{"compound": "regular Si atom (as a self-trapping site) near the interface of SiO2 on Si(001)", "system": "2.3 Å into the amorphous SiO2 from interface 2, at a site bonded to 4 O, Fermi level at the VBM of Si", "method": "HSE06", "remark": "one site in one model; not checked against measurements", "formation energy relative to the as-built neutral site at charge 0 [eV]": 0.00}